Simulation summary

According to PBE+D3(BJ), NbMoSe<sub>4</sub> (No. 8) has a mean interlayer d-spacing of 6.170 Å.